DFT results

1. periclase (MgO), Ti dopant on a Mg site neighboring a B dopant on a Mg site, charge -1, spin 1, about Cs symmetry, nucleus: Mg with 6 O at 1.96 to 2.14 Å, 6.64 Å from the atom with the most spin: DD-PBE0 on HSE06 geometries quadrupole coupling eQVzz/h of ²⁵Mg -9.33 MHz, net spin on the atom (in its Voronoi cell) 0.003 electrons